First-principles data

| Crystal | Symmetry | Theory | Result |
|---|---|---|---|
| Cs2BiCuCl6 | P4/mmm, no. 123 | HSEsol | calculated Eg (direct) 0.82 eV; mass per unit volume 4.38 g/cm³; formation energy ΔEcp relative to the most competing phases 61 meV/atom |
| RbAuBr3Cl | Pc, no. 7 | hybrid DFT (HSE06) | calculated Eg (direct) 2.55 eV |
| TlAgS2 | I-42d, no. 122 | hybrid DFT (HSE06) | calculated Eg (direct) 0.51 eV; mass per unit volume 6.06 g/cm³; formation energy ΔEcp relative to the most competing phases -17 meV/atom |
| LiLuO2 | P2_1/m, no. 11 | hybrid DFT (HSE06) | calculated Eg (direct) 5.59 eV; mass per unit volume 6.95 g/cm³ |
| K2BaMo2O8 | R-3m, no. 166 | hybrid DFT (HSE06) | calculated Eg (direct) 6.13 eV |
| RbSbF6 | R-3, no. 148 | hybrid DFT (HSE06) | calculated Eg (direct) 8.11 eV; mass per unit volume 2.65 g/cm³; formation energy ΔEcp relative to the most competing phases -273 meV/atom |
| IrPS | Pca2_1, no. 29 | hybrid DFT (HSE06) | calculated Eg (direct) 3.34 eV |
| MgBe2P2 | P-3m1 | HSEsol | calculated Eg (direct) 3.48 eV; mass per unit volume 2.47 g/cm³; formation energy ΔEcp relative to the most competing phases -97 meV/atom |